Calculated properties

We ran ωB97M-V with measured sublimation enthalpies on the reaction MoOF4(g) + 2 Al(CH3)3(g) → Mo(s) + 2 Al(CH3)F2(g) + CO(g) + 3 CH4(g) (remark: this method missed its lab check) and found that its ΔH(298 K) of reaction is -6.04 eV.